DFT results

With r²SCAN+rVV10, we obtain for a bilayer of PtSSe (S-Pt-Se from the bottom) on GaS sliding from AbbA BaC to AbbA CbA stacking (sites lettered from the bottom, anions in capitals, strained to a common lattice) (remark: not checked against measurements) an interlayer binding energy (in AbbA CbA stacking) of 17.10 meV/Å², a sliding energy barrier out of the AbbA CbA stacking of 18.95 meV per unit cell, a sliding barrier per area (out of AbbA CbA stacking) of 1.697 meV/Å² and a sliding barrier out of AbbA BaC stacking of 15.10 meV per unit cell.
Calculations on 3-layer InSe with AbbA BccB CbbC stacking (sites labeled bottom to top, uppercase for anions and lowercase for cations) with rev-vdW-DF2 (remark: not checked against measurements; sensitive to the choice of valence shells) yield a layer-layer binding energy per vdW interface of 15.69 meV/Å².
With rev-vdW-DF2, we obtain for an AbA CaC AbA BcB CaC-stacked 5-layer MoSe<sub>2</sub> (sites labeled bottom to top, uppercase for anions and lowercase for cations) (remark: not checked against measurements; sensitive to the choice of valence shells) a layer-layer binding energy per vdW interface of 22.60 meV/Å².
Calculations on monolayer GaSe on a polar monolayer of α-In2Se3-type Al2Se3 (1×1 on 1×1 cells, the polar layer strained to fit, the polar layer's dipole towards GaSe, which lies on its fourfold side) with optB86b-vdW (remark: not checked against measurements; sensitive to the choice of valence shells) yield a binding energy per area between adjacent layers of 18.92 meV/Å² and an interlayer distance between facing atomic planes of 3.230 Å.